Simulation summary

[a calculation of effective masses (r2SCAN on HSE06's structure, without spin-orbit coupling)] ordered Mg0.25Zn0.75O in P3m1 (remark: or more): hole mass in the heaviest direction = 50 mₑ